Task: estimate the r2SCAN ΔSCF on r2SCAN+rVV10 geometries result for a surface Cu atom (bonded to H and 8 Cu; level with the adsorbate-free surface's top heavy atom; one of 3 alike) beside the adsorbed product of the step N2H4 → NHNH2* + H* (N2H4 dissociates at a bond to H) on bare (100)-oriented copper surface (coverage 0.99 per nm²) (remark: the product may have lower forms).
Answer: Cu 2p3/2 binding energy (referenced to the Fermi level, calibrated to one measured line) 932.71 eV, Cu 2p3/2 BE shift from the substrate signal -0.09 eV, Cu 2p3/2 BE shift from the substrate line (initial-state part only) -0.39 eV and final-state component of the Cu 2p3/2 CLS (referenced to the substrate line) 0.30 eV